Compound; System; Method; Remark; Lowest eigenvalue of the saddle-point elastic dipole tensor relative to the orientation-averaged ground state (positive for lattice expansion) [eV]; ΔP2 (ΔP1 ≤ ΔP2 ≤ ΔP3), principal values of the saddle-point elastic dipole minus the orientation-averaged ground-state dipole, positive = expansive [eV]; Maximum eigenvalue of the elastic dipole difference P_saddle − ⟨Pgs⟩, with ⟨ ⟩ the average over orientations (positive = expansive) [eV]
Rh; migration of the W_Rh–Vac_Rh pair, path: the lowest for long-range travel; DFT-r2SCAN; "a rival form or path lies close; the same calculation in PBEsol missed its lab check"; -1.6; 1.2; 11.7